First-principles data

the aqueous reaction HF + B(NH2)2(NHB(OH)2) → B(NH2)3 + BF(OH)2, undissociated molecules at 1 mol/L in pure water, no explicit solvent | DLPNO-CCSD(T)/CBS//B3LYP-D4 plus ωB97M-V/SMD solvation (remark: ωB97M-V favors borates' fluorination far too much, to judge by measurements; the continuum hydrates HF too weakly) | Gibbs energy of reaction at 25 °C: -47.4 kJ/mol
clean Al(111) surface after uptake of 7.3 Br atoms/nm², removal of one surface atom as AlBr3(g), 0.83 nm² cell | RPBE//r²SCAN+rVV10 (remark: not checked against measurements; a rebuilt layer, which a real surface needn't reach; an upper bound) | removal energy (at the easiest site found, with any ligands taken from the surface): 0.25 eV
an isolated pair of neutral N and Ne atoms, lowest electronic state found, the interaction energy over the bare nuclei's repulsion | scalar-relativistic r²SCAN (remark: not checked against measurements) | screening function (0.3 Å apart): 0.229 | screening function (0.35 Å apart): 0.187 | screening function (0.4 Å apart): 0.152 | screening function (0.45 Å apart): 0.122 | screening function (0.5 Å apart): 0.0983 | screening function (0.6 Å apart): 0.0639
aqueous [WO2(C2H4NO2)(OH)(H2O)], octahedral, singlet, ligand bound by 1 amine N and 1 carboxyl O; ligand, in any protonation state: glycinate | B3LYP-D4/C-PCM with 12 explicit outer waters | number of hydrogen bonds accepted from the outer waters: 5